First-principles data

- m-hafnium(IV) oxide, substitutional Si impurity at the Hf site ($\mathrm{Si_{Hf}}$), charge -1, spin 1/2, about C1 symmetry, nucleus: O with 3 Hf at 2.07 to 2.15 Å, 2.66 Å from the atom with the most spin: HSE06 PAW-sphere p spin population of the atom 0.017 electrons